Simulation summary

compound, space group, system, functional, remark, result
β-Si3N4, -, "As_N center, charge -3, spin 1/2, on the N site with 3 Si at a mean 1.74 Å, about C1 symmetry, nucleus: Si with 4 N at 1.71 to 1.75 Å, 3.44 Å from the atom with the most spin", PBEsol on HSE06 geometries, this charge is never the stable one, net spin on the atom (in its Voronoi cell) 0.008 electrons
amorphous In-Ga-O with In:Ga = 3:1, -, "O atom (bonded to 1 In and 2 Ga; 2.76 Å from the defect) at interstitial H (charge -1; as a hydroxyl; nearest metals Ga at 2.5 Å, Ga at 2.5 Å, In at 2.5 Å, In at 2.6 Å and In at 2.7 Å)", DFT (r2SCAN), "such values missed their lab check; a learned potential made the glass; metals trap two of the electrons, and in HSE06 such forms are almost never as stable as charge +1", quadrupole coupling C_Q of ¹⁷O 5.75 MHz; field-gradient asymmetry η 0.55
Al, Fm-3m, "cleavage through a sheet of P on Al sites in the (111) plane, P areal density 3.63 nm⁻², i.e. 1 per 4 in-plane primitive cells, uncharged cell, interlayer spacing 2.30 Å at the cut", DFT (r2SCAN), -, "rigid separation energy (at a rigid opening of 2.2 Å) 1.491 J/m²; rigid separation energy (rigidly separated, far apart) 1.687 J/m²"
GaN(0001) surface with spectator H adatoms away from the reaction site, -, "reaction C2H5* → H* + C2H4(g) (β-hydride elimination; the group's β H atom goes to a surface Ga atom that is two bonds from its site) at two neighbouring top atoms (Ga-C2H5 and Ga-H), H-covered to 0.75 monolayer, 1.05 nm² periodic surface cell", RPBE//r²SCAN+rVV10, not checked against measurements, "activation barrier 1.07 eV; reverse barrier (from the adsorbed products) 0.09 eV; overall barrier (largest rise from any state to a later one, desorption included) 1.07 eV"
ScAl3, Pm-3m, "free-standing 0.72 nm thick (110) film, 5 atomic layers, symmetric Al termination", RPBE on rescaled r²SCAN geometries, -, density of states at the Fermi level 0.680 states/(eV atom)
clean (100)-oriented TiN surface, -, "reaction [C2H3O2]* + WCl5 → Cl* + [C2H3O2]WCl4* at a full inhibitor layer of acetic acid (bound by AcOH → C2H3O2* + ½ H2; 5.6 per nm²), 1.78 nm² supercell", r²SCAN+rVV10, an unconfirmed saddle, Bader charge of the reacting Ti atom at the transition state 1.98 e; Bader charge of the reacting O atom at the transition state -1.26 e; Bader charge of the reacting W atom at the transition state 2.13 e; Bader charge of the reacting Cl atom at the transition state -0.61 e
AlN, -, "Li_Al center, at the chemical-potential limit giving the lowest formation energy, Δμ(Li) = -0.56 eV, Δμ(Al) = -2.23 eV (elemental references)", r²SCAN with HSE06 band edges, not checked against measurements, formation energy with Fermi level at valence band top (charge +3) 4.69 eV; formation energy with Fermi level at valence band top (charge +2) 4.71 eV; formation energy with Fermi level at valence band top (charge -2) 7.84 eV; formation energy with Fermi level in mid gap 2.25 eV
interstitial Ge solute atom in hydrogenated amorphous silicon carbonitride SiCN:H (39% H), -, EF − E_VBM = Eg/2, r²SCAN+rVV10 on r²SCAN geometries, not checked against measurements; the glass is a bond-switching model; no lower charge was tried, most stable charge state 0.00 e
Si, -, "Ge_Si-H_i pair, charge 0, spin 1/2, about C3v symmetry, nucleus: Ge with 1 H at 1.71 Å and 3 Si at 2.36 Å, part of the defect and with the most spin", PBEsol on HSE06 geometries, this charge is never the stable one; probably depends on the cell's size; the isotropic part lacks core polarization, isotropic ⁷³Ge hyperfine coupling a -23.9 MHz; axial ⁷³Ge hyperfine coupling b (A∥ = a + 2b) -7.53 MHz
gas-phase dissociative ionization e⁻ + ZnCl2(OMe2) → ZnCl(OMe2)⁺ + Cl + 2 e⁻, -, -, r²SCAN-D4//ωB97X-D3(BJ), not checked against measurements, thermochemical threshold energy at 0 K 11.00 eV
rutile IrO2, -, -, DFT (PBEsol), not checked against measurements, "product ρλ of resistivity and mean free path (constant mean free path, along a) 10.6 ×10⁻¹⁶ Ω m²; product ρλ of resistivity and mean free path (constant mean free path, along c) 15.3 ×10⁻¹⁶ Ω m²; product ρλ of resistivity and mean free path (constant mean free path, averaged over directions) 11.8 ×10⁻¹⁶ Ω m²"
the gas-phase ion-pair formation e⁻ + SiMe2(SH) → SiMe2⁺ + SH⁻ + e⁻, -, -, B2GP-PLYP-D3(BJ)//ωB97X-D3(BJ), not checked against measurements, thermochemical threshold energy at 0 K 8.35 eV